First-principles data

La2AgAuSi2 (space group C2/m) by r2SCAN (remark: doubtful: the cell and its end members may not have kept one structure) -> ΔH_mix relative to LaAuSi (P63/mmc) and LaAgSi (P63/mmc) 3.225 meV per atom